Calculated properties

| crystal | symmetry | system | theory | remark | result |
|---|---|---|---|---|---|
| La2AuAl7 | P4mm | - | DFT (r2SCAN) | - | bulk resistivity at room temperature 40.5 μΩ cm |
| tetragonal BaCuAlSi2 | I-4m2, No. 119 | +1.6% [001] uniaxial strain | DFT-PBEsol | - | calculated band gap 0.00 eV |
| Ti3RhPt2 | P4/mmm | - | PET-OMat-S (machine-learned potential) | - | elastic modulus C44 72.53 GPa; ν (Hill average) 0.346; aggregate compressional wave velocity VP 4.840 km s⁻¹; aggregate shear-wave velocity VS 2.346 km s⁻¹; θD from the mean sound velocity 315.7 K |
| tetragonal TiNbAu | P4/nmm, No. 129 | +2.4% [100] uniaxial strain | hybrid DFT (HSE06) | without LO-TO splitting | highest-frequency Γ mode without LO–TO splitting 247 cm⁻¹ |
| tetragonal Y3Ru2In | P4/mmm, No. 123 | - | DFT-PBEsol | - | ρ0 × λ (∥ c) 13.18 10⁻¹⁶ Ω m² |
| monoclinic AgBiO3 | C2/m, No. 12 | - | PET-OMAD-S (machine-learned potential) | - | lowest zone-center optical phonon frequency (negative if imaginary) 60.13 cm⁻¹ |
| Pt4Au | R-3m | - | DFT (r2SCAN) | - | electronic DOS in a window of about ±0.2 eV centered on the Fermi energy 1.377 states/eV per atom |
| trigonal Ga3AlPAs3 | P3m1, No. 156 | -2% equibiaxial strain in (0001) | DFT (r2SCAN) | - | lowest zone-center optical phonon frequency (negative if imaginary) 52.56 cm⁻¹ |
| cubic Hf3ZrC | Pm-3m, No. 221 | - | SCAN | - | heat of formation -0.31 eV atom⁻¹ |
| monoclinic As4Se4I3Br | Cm, No. 8 | - | MACE-MPA-0+D3(BJ) (machine-learned potential) | - | atomic volume 29.2 Å^3/atom |
| B1 LaN | - | - | DFT-PBEsol | - | energy relative to wurtzite -27.24 meV/atom |
| tetragonal CsK4CuO2Se | P4/mmm, No. 123 | -0.75% [001] uniaxial strain | PBEsol+D3 | - | E_strain 0.310 meV/atom; uniaxial stress (tension positive) -0.452 GPa |